{"compound": "Hg5Te4S", "space_group": "R3m", "system": "(11-20) surface", "method": "DFT (r2SCAN)", "remark": "on (11−20), next to Hg and S", "barrier to splitting gaseous H2 in r2SCAN [eV]": 0.842, "energy of H2's fragments side by side in r2SCAN [eV]": 0.19, "transition-state energy for splitting H2 in r2SCAN [eV]": 0.84}
{"compound": "Zr4TaAl3", "space_group": "I4/mcm", "system": "(411) surface", "method": "DFT (r2SCAN)", "remark": "on (411), with the saddle 0.53 eV below the gas", "barrier to splitting gaseous H2 in r2SCAN [eV]": 0}
{"compound": "orthorhombic GaY3O(010)", "space_group": "Cmcm", "method": "DFT (r2SCAN)", "remark": "on (010), with the saddle 0.23 eV below the gas", "barrier to splitting gaseous H2 in r2SCAN [eV]": 0}
{"compound": "zincblende zinc telluride(110)", "method": "DFT (r2SCAN)", "remark": "on (110), next to Te and Zn", "barrier to splitting gaseous H2 in r2SCAN [eV]": 1.26, "energy of H2's fragments side by side in r2SCAN [eV]": 1.14, "transition-state energy for splitting H2 in r2SCAN [eV]": 1.26}
{"compound": "tetragonal copper magnesium tin selenide(102)", "space_group": "I-42m", "method": "DFT (r2SCAN)", "remark": "on (102), next to Se and Sn", "barrier to splitting gaseous H2 in r2SCAN [eV]": 0.69, "barrier to splitting adsorbed H2 in r2SCAN [eV]": 0.78, "transition-state energy for splitting H2 in r2SCAN [eV]": 0.69, "energy of H2's fragments side by side in r2SCAN [eV]": 0.16}
{"compound": "Zr5Sn3N", "space_group": "P63/mcm", "system": "(10-10) surface", "method": "the study of a molecule's splitting in DFT (r2SCAN, on a path from the gas that only a learned potential relaxed)", "remark": "on (10−10)", "barrier to splitting gaseous H2 in r2SCAN [eV]": 0}
{"compound": "ZrGeSb", "space_group": "P4/nmm", "system": "(001) surface", "method": "DFT (r2SCAN)", "remark": "on (001), next to Sb", "barrier to splitting gaseous H2 in r2SCAN [eV]": 1.011, "energy of H2's fragments side by side in r2SCAN [eV]": -0.07, "transition-state energy for splitting H2 in r2SCAN [eV]": 1.01}
{"compound": "rhombohedral Sc16O15(10-14)", "space_group": "R-3m", "method": "DFT (r2SCAN)", "remark": "on the ScO side of (10−14), nearest to Sc", "barrier to splitting gaseous H2 in r2SCAN [eV]": 0.069}